Simulation summary

compound, case, theory, remark, result
unsupported 2-cation-layer HfO2 (100) slab cleaved from the antipolar Pbca phase, "Miller indices referred to a 10.0 × 5.2 × 5.0 Å cell, clean surface", r2SCAN+rVV10, not checked against measurements; it may have no barrier to the lower form; only metastable, γ_surf (mean of both faces) 2.19 J/m2; energy measured from that of the bulk P21/c monoclinic structure 1820.0 meV per cation; relative energy (vs. this slab's lowest-energy structure found) 376 meV per cation; absolute vacuum-level difference between the two surfaces 0.00 eV
"substrate-free Hf0.5Zr0.5O2 film 6 cation layers thick, cut parallel to the (001) plane of the tetragonal P42/nmc crystal", "hkl relative to a 3.6 Å × 3.6 Å × 5.2 Å cell, alternating Hf and Zr cation planes, unpassivated", r2SCAN+rVV10, not checked against measurements; it may have no barrier to the lower form; only metastable, γ_surf (mean of both faces) 1.70 J/m2; energy measured from that of the bulk P21/c monoclinic structure 548.5 meV per cation; relative energy (vs. this slab's lowest-energy structure found) 34 meV per cation; absolute vacuum-level difference between the two surfaces 0.00 eV
6-cation-layer rutile (P42/mnm) GeO2(100) slab in vacuum, "2×2 in-plane cell, uptake of 5 H2O per face per 51 Å²", r2SCAN on r2SCAN+rVV10 geometries, the same calculation in r2SCAN+rVV10 missed its lab check, "γ_surf (mean of both faces, relative to the crystal and free H2O at 0 K) -0.38 J/m2; adsorption energy per H2O relative to the bare film (negative if favorable) -0.992 eV"